Formula, Space group, Functional, Result
Sc2HfIr, Cmcm, DFT (r2SCAN), occupation n_3d per Sc atom 1.8; mean energy of the filled scandium 3d states measured from the Fermi level -1.77 eV; occupation n_5d per Hf atom 3.1; mean energy of the filled hafnium 5d states measured from the Fermi level -1.84 eV; occupation n_5d per Ir atom 8.0; mean energy of the filled iridium 5d states measured from the Fermi level -3.26 eV
Au4GaSn, Cmc21, DFT (r2SCAN), E_f -0.1 eV atom⁻¹
Tl3La2YSe6, C2/m, r²SCAN+rVV10, mean Bader basin volume V_Bader of Tl 31.6 Å3; mean Bader basin volume V_Bader of La 22.1 Å3; mean Bader basin volume V_Bader of Y 15.6 Å3; mean Bader basin volume V_Bader of Se 35.5 Å3
CrFeRh14, P4/mmm, DFT (r2SCAN), occupation n_3d per Cr atom 4.9; mean energy of the filled chromium 3d states measured from the Fermi level -2.27 eV; occupation n_3d per Fe atom 6.4; mean energy of the filled iron 3d states measured from the Fermi level -3.68 eV; occupation n_4d per Rh atom 8.2; mean energy of the filled rhodium 4d states measured from the Fermi level -3.06 eV